First-principles data

With r2SCAN meta-GGA, we obtain for BiRu2O6 in P-31m, #162 a shear modulus of 63 GPa and a modulus of elasticity of 166 GPa.